Computed values

| compound | space group | functional | result |
|---|---|---|---|
| Ga5C4 | P21/c, No. 14 | r²SCAN | density 4.72 g/cm³; energy above competing phases 51 meV/atom; cohesive energy 4.91 eV/atom; states at Fermi level 0.15 per eV per atom |
| GaGeF7 | P21/c | r2SCAN+rVV10 | density 4.52 g/cm³; energy above competing phases 15 meV/atom; cohesive energy 4.20 eV/atom |